First-principles data

According to r²SCAN+rVV10, the etch step (*Si)(*SiH)2SiH + HBr(g) → (*SiH)2SiHBr + *SiH (HBr breaking the Si-Si back bond) on H-terminated Si(110) (one H per surface Si atom) (simulation cell of 1.25 nm²) (remark: this method missed its lab check on barriers) has an energy barrier from the adsorbed reactants to the transition state of 2.10 eV, an ETS (relative to separated reactants) of 1.95 eV, an Ea,rev of 2.39 eV and an overall energy barrier (largest rise from any state to a later one) of 2.10 eV. According to CCSD(T)//ωB97X-D3(BJ), the reaction SbHBr2(g) → SbBr2(g) + H(g) (remark: not checked against measurements) has a bond strength (BDE, 0 K) of 2.58 eV. According to HSE06 hybrid DFT, interstitial H near the interface of amorphous Al2O3 on amorphous InGaZn4O7 (2.1 Å into the amorphous InGaZn4O7 from interface 2, bonded to 1 O at charge +1, bonded to 1 O at charge -1) (remark: one site in one model; one charge is only metastable; the glass itself may hold the carrier; includes a wider rearrangement of the stack; the H stays a proton, with its electrons on the stack's own atoms; not converged with the cell's size; its depth differs with its charge; this method missed its lab check) has a (+1/-1) charge transition level above the a-InGaZn4O7 VBM of 3.06 eV, a (+1/-1) charge transition level below the CBM of amorphous InGaZn4O7 of -0.59 eV, a (+1/-1) charge transition level above the a-Al2O3 VBM of 3.22 eV and a (+1/-1) charge transition level below the CBM of amorphous Al2O3 of 2.22 eV. According to DD-RSH-CAM, N on O's site in α-Al2O3 (R-3c) (remark: this method missed its lab check on levels) has a photoluminescence linewidth at 300 K for recombination of a conduction-band electron with the defect in charge state 0 of 0.89 eV. At the rev-vdW-DF2 level, the dissociation step CF3CO(ad) → CF3(ad) + CO(ad) on Rh(111) precovered with 4.0 × 10¹⁴ CO/cm² (in-plane cell area 1.01 nm²) (remark: not checked against measurements) shows a ΔE_rxn (species adsorbed separately) of -0.73 eV. According to HSE06-D3(BJ)//r²SCAN+rVV10, the reaction OH* + BuSH → SBu* + H2O (BuSH = butanethiol) on Si0.5Ge0.5(100), with OH on each dimer's Si and H on its Ge, on alternate sides of the row (A = 1.22 nm² per cell) (remark: not checked against measurements; one random arrangement of the alloy) has a reaction energy from the separated reactants to the adsorbed products of -0.66 eV, a ΔE_rxn (separated reactants → separated products) of -0.21 eV, an overall reaction energy, separated reactants to separated products (annealed surface) of -0.34 eV and a desorption energy of the gaseous by-product of 0.45 eV. According to r²SCAN+rVV10, a substrate-free ZrO2 film with a thickness of 5 cation layers, cut parallel to the (111) plane of the polar Pca21 crystal (c as the polar axis, biaxial strain of +3%, OH⁻/H⁺ adsorbed on the positive/negative polar surfaces, 1 each per 49 Å²) (remark: not checked against measurements) has a mean distance from OH to its 2 neighboring cations at the surface with negative polarization charge of 2.24 Å and an avg. Bader partial charge of OH (bound to 2 cations, negative polar surface) of -0.72 e. According to HSE06 band edges on the r²SCAN+rVV10 line-up, a shorted capacitor of polar (Pca21) Hf0.5Zr0.5O2 (001) between Mo(110) electrodes (8 cation planes thick, ordered alloy, bcc Mo strained to fit the film, abrupt single-domain model, polarization counted from cubic fluorite, with Al in place of all the outermost cations and 1/2 O removed for each outermost cation at its top interface, polarized away from the top interface) (remark: this method missed its lab check) has an EC − EF at the interface that the polarisation points away from of 3.11 eV, an electron barrier Φe at the interface with positive bound polarization charge of 1.90 eV, a hole Schottky barrier height with polarization pointing away from the interface of 2.65 eV and a φBp at the interface where P points from the film into the electrode of 3.87 eV.